Computed values

Task: estimate the HSE06 on r2SCAN geometries result for an O atom (neighbours Ga at 1.84 Å (which has 4 O), Zn at 1.89 Å (3 O), In at 2.09 Å (4 O); 2.82 Å from the defect) at an O vacancy (charge +2; the missing O was bonded to 1 In, 1 Ga and 1 Zn; nearest metals In at 2.3 Å, Zn at 2.4 Å, Ga at 2.7 Å, Zn at 2.9 Å and Zn at 3.5 Å) in amorphous InGaZnO4 of low density (4.75 g/cm³) (remark: such values missed their lab check; a learned potential made the glass; includes a lasting rearrangement of the glass).
Answer: ¹⁷O NMR quadrupolar coupling parameter C_Q 5.70 MHz and EFG asymmetry parameter η 0.18

Task: estimate the HSE06 on r2SCAN geometries result for an O atom (bonded to 2 In and 1 Ga; 2.80 Å from the defect) at interstitial H (charge -1; as a hydroxyl; nearest metals Ga at 2.3 Å, In at 2.7 Å, Ga at 2.9 Å, In at 2.9 Å and Ga at 2.9 Å) in a-InGaZnO (In:Ga:Zn = 2:2:1) (remark: such values missed their lab check; a learned potential made the glass; metals trap two of the electrons, and in HSE06 such forms are almost never as stable as charge +1).
Answer: ¹⁷O NMR quadrupolar coupling parameter C_Q 5.67 MHz

Task: estimate the LAK on r2SCAN geometries result for an O atom (bonded to 4 Zn; 3.08 Å from the defect) at interstitial H (charge -1; as a hydroxyl; nearest metals Zn at 2.3 Å, Zn at 2.4 Å, In at 2.7 Å, Zn at 2.7 Å and Zn at 2.8 Å) in amorphous indium zinc oxide with an atomic In:Zn ratio of 1:3 (remark: such values missed their lab check; a learned potential made the glass; it may ionize in a larger cell; metals trap two of the electrons, and in HSE06 such forms are almost never as stable as charge +1).
Answer: ¹⁷O NMR quadrupolar coupling parameter C_Q 4.45 MHz

Q: What does r2SCAN give for an O atom (bonded to 1 In, 1 Ga and 2 Zn; 2.56 Å from the defect) at an O vacancy holding one H (charge -1; as H on metal; the missing O was bonded to 1 Ga and 2 Zn; nearest metals Ga at 1.5 Å, Zn at 1.7 Å, Zn at 1.8 Å, Zn at 2.7 Å and Ga at 3.3 Å) in a-InGaZnO (In:Ga:Zn = 1:3:6) (remark: such values missed their lab check; a learned potential made the glass; metals trap two of the electrons, and in HSE06 such forms are almost never as stable as charge +1)?
A: The ¹⁷O NMR quadrupolar coupling parameter C_Q is -2.60 MHz and the EFG asymmetry parameter η is 0.46.

Task: estimate the LAK on r2SCAN geometries result for an O atom (bonded to 3 In and 1 Zn at 2.06 to 2.29 Å) in amorphous In-Ga-Zn oxide (In:Ga:Zn = 4:2:3) (defect-free, quenched sample 5) (remark: such values missed their lab check; a learned potential made the glass; the sign means little, as η is near 1).
Answer: ¹⁷O NMR quadrupolar coupling parameter C_Q -2.28 MHz

Task: estimate the HSE06 on r2SCAN geometries result for an O atom (bonded to 1 In and 3 Zn; 3.62 Å from the defect) at an O vacancy (charge 0; the missing O was bonded to 2 In and 1 Ga; nearest metals Ga at 1.5 Å, In at 1.8 Å, Zn at 3.2 Å, In at 3.3 Å and Zn at 3.4 Å) in a-InGaZnO (In:Ga:Zn = 5:1:6) (remark: such values missed their lab check; a learned potential made the glass; includes a lasting rearrangement of the glass).
Answer: ¹⁷O NMR quadrupolar coupling parameter C_Q 2.07 MHz

Q: What does LAK on r2SCAN geometries give for an O atom (bonded to 2 In, 1 Ga and 1 Zn at 1.93 to 2.20 Å) in a-InGaZnO (In:Ga:Zn = 3:1:2) (defect-free quenched configuration #7) (remark: such values missed their lab check; a learned potential made the glass)?
A: The ¹⁷O NMR quadrupolar coupling parameter C_Q is 1.01 MHz.

Q: What does HSE06 on r2SCAN geometries give for an O atom (bonded to 3 In and 1 Ga; 3.87 Å from the defect) at an O vacancy (charge +2; the missing O was bonded to 1 In and 3 Ga; nearest metals Ga at 2.2 Å, In at 2.3 Å, Ga at 2.5 Å, Ga at 2.6 Å and Ga at 3.0 Å) in a-InGaZnO (In:Ga:Zn = 1:3:2) (remark: such values missed their lab check; a learned potential made the glass)?
A: The ¹⁷O NMR quadrupolar coupling parameter C_Q is -3.38 MHz.